Simulation summary

## In-terminated InP(001)/Al$_{2}$O$_{3}$ heterostructure, added P atom (bonded to 3 O at 1.50 to 1.60 Å and 1 P at 2.16 Å; 0.4 Å into the InP from the interface) at P on In's site (charge +2; 0.4 Å into the InP from the interface) in a stack
HSE results
remark: one small model of the interface; includes a wider rearrangement of the stack; atoms move off their sites
ground-state intrinsic atomic orbital charge q$_{IAO}$ of P: 1.83 e

## AB-type thermal Ru ALD on Ru(10$\bar{1}$5) (A = Ru(dmpd)(EtCp), B = O$_{2}$), doses: 10 Pa for 2 s then 100 Pa for 10 s, with 5 s purges, dmpd: 2,4-dimethylpentadienyl
a mean-field microkinetic model on r²SCAN+rVV10//rev-vdW-DF2 (worse than guessing on published processes) results
remark: this model missed its lab check; every site acts as a step edge in the model; the precursor already loosens a ligand as it lands; the model has no sink for the precursor's carbon, so any that stays limits growth; no sign that the precursor is stable; saturation is unsure, as dense layers rebuild the surface
ALD process window, max. temperature (50–400 °C scanned): 400 °C

## protolysis reaction AlCl3(g) + CH3C(O)OH(g) → Al(CH3C(O)O)Cl2(g) + HCl(g)
transition-state theory with Eckart tunneling on ωB97M-V//ωB97X-D3(BJ) results
remark: this method missed its lab check on rates; overstated, as the saddle lies below the reactants
log10 of the per-collision reaction probability at 100 °C in the high-pressure limit: -0.2
log10 of the per-collision reaction probability at 200 °C in the high-pressure limit: -1.0
log10 of the per-collision reaction probability at 300 °C in the high-pressure limit: -1.6
log10 of the per-collision reaction probability at 400 °C in the high-pressure limit: -2.0

## cubic SrTiO$_{3}$:Sb (Pm-3m) with Sb_Ti on 3.7% of Ti sites, 6.2×10²⁰ cm⁻³, periodic array of neutral dopants, at the undoped r2SCAN lattice, no spin-orbit coupling
r²SCAN results
remark: not checked against measurements; forms that distort the whole host were lower
E$_{v}$(doped) − E$_{v}$(undoped) for the lowest sublevel of the split edge: -0.163 eV
share of the valence-band-edge spectral weight in the lowest split level: 13 %
valence band edge shift due to doping (second split component from the bottom): -0.029 eV
share of the valence-band-edge spectral weight in the second-lowest split level: 86 %

## amorphous Ga$_{2}$O$_{3}$ network, reaction Ga-O + H2 → Ga-H + H-O of one molecule with one Ga-O bond, at one 1.87 Å bond picked as typical, with the attacked Ga bonded to 4 O, and the leaving O to 3 Ga at angles of 111° and 121° to the bond
transition-state theory on r²SCAN+rVV10 results
remark: not checked against measurements; a learned potential made the glass; other bonds change too; may be several orders of magnitude too high; the search is unsure in glasses with a metal; reducing the cations instead may be far more favourable; rough, as the saddle's unstable mode wasn't resolved; no tunnelling or back reaction
log10 rate coefficient (s⁻¹, molecule already at the bond, 25 °C): -7.4
log₁₀ k$_{eff}$ (effective rate per bond in s⁻¹, equilibrium with 1 bar gas, 25 °C): -33.0

## γ-InSe (R3m) with Zn on 2% of the In sites (3.4×10²⁰ cm⁻³), bulk layered crystal, periodic array of neutral dopants, site beside 3 Se and 1 In (in its layer's lower half, along z), at the undoped r2SCAN+rVV10 lattice, site symmetry 3m, no spin-orbit coupling
TASK on r²SCAN+rVV10 geometries results
remark: not checked against measurements; another form is close in energy, and other methods may prefer it
number of mobile holes per impurity atom: 1

## gas-phase dissociative ionization e⁻ + Te(OiPr)2 → Te(OiPr)⁺ + OiPr + 2 e⁻
B2GP-PLYP-D3(BJ)//ωB97X-D3(BJ) results
remark: not checked against measurements
thermodynamic threshold energy at 0 K: 10.45 eV

## reaction step c-C5H5* → CHCHCHCHCH* over Pt(111)
harmonic transition-state theory on r²SCAN+rVV10//rev-vdW-DF2 results
remark: the same calculation in rev-vdW-DF2 missed its lab check on barriers
decadic logarithm of the forward rate coefficient in s⁻¹ at 200 °C: -1.5
decadic logarithm of the forward rate coefficient in s⁻¹ at 300 °C: 1.1
decadic logarithm of the forward rate coefficient in s⁻¹ at 400 °C: 3.0
log10 of the reverse rate constant in s⁻¹ at 300 °C: 3.0

## SiH2Cl2 adsorbed on bare Ge(111), with adatoms and rest atoms (2×2), coverage 0.60 per nm², intact
RPBE-D3//r²SCAN+rVV10 results
remark: the same calculation in r2SCAN+rVV10 missed its lab check; at best metastable, as a reacted form is lower in r2SCAN+rVV10
adsorption energy, defined as E(adsorbate/surface) − E(surface) − E(free adsorbate): -0.38 eV

## SiO$_{2}$/Si(110) interface, Si dangling bond (backed by three Si, a centre of the Pb family) with added F (charge 0; 0.1 Å into the Si from the interface; nearest its centre are F at 0.8 Å, Si at 0.8 Å and Si at 2.6 Å) in a stack
PBEsol on HSE06 geometries results
remark: atoms' shifts narrowly missed their lab check; one small model of the interface
defect-induced initial-state O 1s CLS of a single atom at 3.9 Å from the centre of the defect: -0.02 eV
defect-induced initial-state Si 2p CLS of a single atom at 4.0 Å from the centre of the defect: -0.04 eV
mean defect-induced chemical shift of the silicon 2p binding energy (initial state, 2 atoms at 4.4 Å from the defect centre): 0.02 eV

## reaction CH$_{3}$C(CH)(O)O* + O* → CH$_{3}$C(C)(O)O* + OH* on the Ir(100) surface
r²SCAN+rVV10//rev-vdW-DF2 results
remark: the same calculation in rev-vdW-DF2 missed its lab check
transition-state energy relative to the separately adsorbed reactants: 0.78 eV

## WOCl$_{4}$(g) + 2 H$_{2}$O(g) → W(s) + 3/2 O$_{2}$(g) + 4 HCl(g)
rev-vdW-DF2 results
remark: this method missed its lab check, putting depositions too far uphill
ΔE$_{rxn}$ (electronic): 8.61 eV
thermodynamic driving force as ΔG of reaction at 200 °C, each gas at 1 bar: 6.65 eV
thermodynamic driving force as ΔG of reaction at 300 °C, each gas at 1 bar: 6.32 eV
thermodynamic driving force as ΔG of reaction at 400 °C, each gas at 1 bar: 6.00 eV

## Si(111) surface, reconstructed (2×2) with adatoms and rest atoms and initially bare, after adsorbing 2.0 HCl per square nanometre, reaction HCl(g) → HCl(surface, split or whole), 1.53 nm² cell
r²SCAN+rVV10 results
remark: this method missed its lab check on metals; a rebuilt layer, which a real surface needn't reach
cumulative average reaction energy up to this coverage, starting from zero: -2.92 eV
coverage-averaged reaction energy, 0.7 nm⁻² → this coverage: -2.85 eV

## rearranged form of amorphous SiO2 with F, one impact of a neutral 25 eV Xe atom, incident along the normal, on a line that passes 0.56 Å from F 1.4 Å below the top and 0.92 Å from Si 2.3 Å below the top, slab at 0 K, depths below the host's highest atom, negative above it
r²SCAN molecular dynamics results
remark: the total energy wasn't well conserved; one trajectory, not a mean; a learned potential made the glass
rise in potential energy 85 fs into the simulation: 12.06 eV
rise in potential energy 191.8 fs into the simulation: 14.25 eV
rise in potential energy 317.8 fs into the simulation: 10.07 eV
rise in potential energy 473.8 fs into the simulation: 6.88 eV
rise in potential energy 590.8 fs into the simulation: 5.77 eV
rise in potential energy 632.8 fs into the simulation: 5.25 eV

## divanadium nitride (V$_{2}$N) (P$\bar{3}$1m), Be hopping between interstitial positions
PBEsol on r²SCAN geometries results
remark: not checked against measurements
migration energy in the (001) plane: 1.74 eV
migration barrier in all three dimensions: 2.18 eV
solution energy at the highest saddle point, relative to bulk Be: 4.35 eV

## rutile germania (P4$_{2}$/mnm), Ir$_\text{Ge}$ defect, net spin 2 μB at charge +1 and 1 μB at charge 0
DD-r²SCAN results
remark: such values missed their lab check
reorganization energy in charge state +1, from the optimized geometry of charge state 0: 0.76 eV
Huang–Rhys factor in charge state +1, starting from the geometry of charge state 0: 9.8
ħω_eff, charge state q = +1, along the +1/0 configuration coordinate: 70 meV
reorganization energy in charge state 0, from the optimized geometry of charge state +1: 0.77 eV
Huang–Rhys factor in charge state 0, starting from the geometry of charge state +1: 9.8
ħω_eff, charge state q = 0, along the +1/0 configuration coordinate: 71 meV

## amorphous ternary oxide containing gallium and zinc in a mole ratio of 5 to 1, O atom (bonded to 2 Ga and 1 Zn; 2.58 Å from the defect) at an O vacancy with one H 2.8 Å away (charge -1; as H on metal; the missing O was bonded to 3 Ga; the metals nearest to the vacant site are Ga at 1.5 Å, Ga at 1.6 Å, Ga at 2.3 Å, Ga at 2.9 Å and Ga at 3.1 Å)
r²SCAN results
remark: such values missed their lab check; a learned potential made the glass; metals trap two of the electrons
C_Q(¹⁷O): 4.88 MHz
electric-field-gradient (EFG) asymmetry η: 0.54

## m-hafnia, Mg$_\text{Hf}$-H$_\text{i}$, net spin 0 μB at charge +1 and 1 μB at charge 0
HISS results
remark: one charge is never the lowest (negative U); one vibration describes it poorly; from an extrapolated curve; such values missed their lab check
Huang–Rhys factor in charge state +1, starting from the geometry of charge state 0: 43
Huang–Rhys factor in charge state 0, starting from the geometry of charge state +1: 160

## oxygen vacancy near the a-La$_{2}$O$_{3}$/a-SiO$_{2}$ interface, 3.1 Å into the amorphous La2O3 from interface 1, at a site bonded to 4 La, Fermi level at the VBM of amorphous La2O3, against O2 molecules
r²SCAN results
remark: one site in one model; a lower structure may be missing; not checked against measurements
formation energy for a defect charge of +2: -0.46 eV

## antiparallel bilayer of GaSe-type InS on ZrSe2 sliding from AbC AccA to AbC BaaB stacking, sites lettered from the bottom, anions in capitals, strained to a common lattice
rev-vdW-DF2 results
remark: not checked against measurements
a: 3.823 angstrom
change in the electrostatic potential offset (upper vacuum plateau minus lower): -59.1 mV
2D ferroelectric polarization (half the magnitude of the out-of-plane dipole change per area on switching): 0.262 pC/m

## tantalum disilicide (TaSi$_{2}$) (P6$_{2}$22), V_Ta–B complex, B next to 4 Si, including the vacancy's formation, B taken from B2H6 with release of H2, removed Ta referred to the pure element
r²SCAN results
remark: not checked against measurements
E$_{sol}$ (no ZPE): 4.39 eV
dissolution energy including zero-point vibrational energy: 4.07 eV

## CoCl$_{2}$/SiH(CH$_{3}$)$_{3}$ thermal ALD process for Co on Co(0001), doses: 10 Pa for 2 s then 100 Pa for 10 s, with 5 s purges
a mean-field microkinetic model on rev-vdW-DF2 (worse than guessing on published processes) results
remark: this model missed its lab check; growth may be false or begin too cold, as the functionals may put it too far downhill; saturation is unsure, as dense layers rebuild the surface; no growth of Co, with solid C favoured; growth may be false, as a reactant would probably just condense
net GPC (Co, 200 °C): 0.00 atoms/nm²

## cubic yttria (Ia$\bar{3}$), F$_\text{O}$-Hf$_\text{Y}$, charge -1, spin 1/2, on the Y site with 6 O at a mean 2.28 Å, about C1 symmetry, nucleus: Y with 6 O at 2.24 to 2.39 Å, 3.77 Å from the atom with the most spin
DD-PBE0 on HSE06 geometries results
net unpaired spin inside the atomic Voronoi polyhedron: 0.146 electrons

## aqueous cleavage of the Al-O bond of [Al(OH)3-OSi(OH)3]⁻ (a cluster model of a silicate of Al) by HF with H3O⁺, 3 further explicit waters, etchant at 1 mol/L, its parts already together, a path on which the metal first binds the new group
ωB97M-V/C-PCM//B3LYP-D4 results
remark: this method missed its lab check; the change with temperature is unreliable; the metal has fewer neighbors than in many solids, so may react far more easily than its film; the metal may hold too few waters; ωB97M-V's barriers on metals are below measured ones; forms with a further bridge, which can be much lower, were left out
log10 of the Eyring rate constant per bond (s⁻¹) at 80 °C and 1 M preassociated etchant: 5.9